Computed values

r²SCAN+SOC gives YPtSb (space group F-43m) (ε_biax = +2% in the (001) plane, all other strains zero) a wavenumber of the lowest-lying optical phonon at the Brillouin zone centre (negative if imaginary) of 110.9 cm-1.

GGA-PBE predicts that AuGa₃ (space group Amm2) ([010], [100] shear strain component = +4.5%) has a D(E) averaged from about 0.2 eV below to about 0.2 eV above EF of 0.398 states/eV per atom, an average electron speed at the Fermi level of 10.01 10⁵ m/s, a strain energy of 1.342 meV per atom and a shear stress of 0.676 GPa.